DFT results

- SiBr3CH3 adsorbed on Si/Ti-terminated C54-TiSi2(131) (axes a < b < c): detailed balance with unit sticking on rev-vdW-DF2 (remark: this method missed its lab check on binding energies) desorption rate constant at 200 °C, log10(k/s⁻¹) 4.9, desorption rate constant at 300 °C, log10(k/s⁻¹) 6.9, desorption rate constant at 400 °C, log10(k/s⁻¹) 8.3
- monoclinic InGaZnO<sub>4</sub> in #10, Si<sub>Ga</sub>-Zn<sub>Ga</sub> complex, Ga and Zn ordered in rows, charge +1, spin 1/2, about C1 symmetry, nucleus: Ga with 5 O at 1.85 to 2.14 Å, 1.94 Å from the atom with the most spin: PBEsol on HSE06 geometries (remark: the isotropic part lacks core polarization) isotropic hf interaction constant a of ⁶⁹Ga -48.8 MHz, axial hyperfine coupling constant b of ⁶⁹Ga (with A∥ = a + 2b) -0.35 MHz
- cubic GaAs in #216, sulfur on the arsenic sublattice at the Ga-core 90° Shockley partial dislocation, Burgers vector 1/6⟨112⟩, line along ⟨110⟩, glide plane (111), core structure: glide set, with the double-period reconstruction, one defect per 16.0 Å of line: HSE06 on r2SCAN geometries (remark: not checked against measurements) equilibrium charge state q at the dislocation core for E<sub>F</sub> = E<sub>VBM</sub> + E<sub>g</sub>/2 1 e, ground-state charge of the defect in bulk material away from the dislocation, E<sub>F</sub> at the middle of the band gap 1 e
- free-standing (110) slab of tetragonal (P42/nmc) HfO<sub>2</sub> with 6 cation layers, planes indexed using lattice constants 3.6, 3.6, 5.2 Å, after adsorption of 1 HCl on each face of the 26 Å² cell: HSE06 on r2SCAN+rVV10 geometries (remark: not checked against measurements; the film left that phase as it relaxed, and what it became depends on the search) slab energy in excess of the bulk crystal and free HCl at 0 K, divided by the total area of both surfaces -0.009 J m⁻², relative energy ΔE taking the bulk m-phase (P21/c) and isolated HCl at 0 K as zero 152.3 meV per cation
- gas-phase dissociative electron attachment e⁻ + GaMe(OSiH3) → GaMe + SiH3O⁻: ωB97M-V//ωB97X-D3(BJ) (remark: not checked against measurements) 0 K thermochemical limit for the reaction -0.11 eV
- zincite (ZnO), Li<sub>Zn</sub>-Va<sub>Zn</sub> complex, charge -2, spin 1/2, about C1 symmetry, nucleus: O with 4 Zn at 1.97 to 1.99 Å, 3.01 Å from the atom with the most spin: DD-PBE0 on HSE06 geometries ¹⁷O isotropic hyperfine coupling constant -3.46 MHz, anisotropic ¹⁷O hyperfine coupling constant b (A∥ = a + 2b) -3.97 MHz, ¹⁷O quadrupolar coupling constant C<sub>Q</sub> 0.24 MHz, net unpaired spin inside the atomic Voronoi polyhedron 0.020 electrons
- isolated neutral V–Hf atom pair, lowest-energy state found, with respect to the isolated atoms: scalar-relativistic MP2 (remark: not checked against measurements; lacks spin-orbit coupling, which matters here) interatomic potential at 1 Å 117.3 eV, interatomic potential at 1.1 Å 68.90 eV
- Dy2O3 in Ia-3, N on O's site: DFT (r2SCAN) Q<sub>Bader</sub>(N), q = +3 -0.19 e, Q<sub>Bader</sub>(N), q = +2 -0.64 e, Q<sub>Bader</sub>(N), q = 0 -1.39 e, Q<sub>Bader</sub>(N), q = -1 -1.84 e
- Si in #227, periodically ordered alloy containing 1 Se_Si per 16 Si lattice sites, electrically neutral F-43m cell of Si<sub>15</sub>Se, shear loading along [11-2] on (111), fully relaxed apart from the imposed shear: DFT (r2SCAN) Si–Si distance for the most elongated Si–Si neighbor pair under 17.5% shear strain 2.375 angstrom, Si–Si distance for the most elongated Si–Si neighbor pair under 21% shear strain 2.386 angstrom, Si–Si distance for the most elongated Si–Si neighbor pair under 24.5% shear strain 2.397 angstrom, Si–Si distance for the most elongated Si–Si neighbor pair under 28% shear strain 2.407 angstrom, Si–Si distance for the most elongated Si–Si neighbor pair under 31.5% shear strain 2.415 angstrom, Si–Si distance for the most elongated Si–Si neighbor pair under 35% shear strain 2.425 angstrom
- isolated neutral He–Bi atom pair, lowest electronic state obtained, classical binary collision, repulsive part of the potential only, energy in the centre-of-mass frame: scalar-relativistic r2SCAN (remark: not checked against measurements) transport cross-section σ<sub>tr</sub> at E = 100 eV 2.02 Å², transport cross-section σ<sub>tr</sub> at E = 300 eV 1.03 Å², transport cross-section σ<sub>tr</sub> at E = 1000 eV 0.436 Å², transport cross-section σ<sub>tr</sub> at E = 3000 eV 0.172 Å²
- amorphous In-Zn oxide (In:Zn = 1:2), In atom (neighbours O at 2.03, 2.12, 2.18 and 2.24 Å; H at 1.86 Å; nearest metal Zn at 2.83 Å; 1.86 Å from the defect) at an O vacancy holding one H (charge +1; as H on metal; the missing O was bonded to 4 In; nearest metals In at 1.9 Å, In at 2.2 Å, In at 2.5 Å, Zn at 2.9 Å and In at 2.9 Å): DFT (r2SCAN) (remark: such values missed their lab check, which had only other elements; a learned potential made the glass) nuclear quadrupole interaction constant C_Q(¹¹⁵In) -212 MHz, quadrupolar asymmetry 0.62
- reaction OsOF<sub>2</sub>(g) → OsOF(g) + F(g): PBE0-D3(BJ)//ωB97X-D3(BJ) (remark: not checked against measurements) bond dissociation energy (BDE) at 0 K 4.77 eV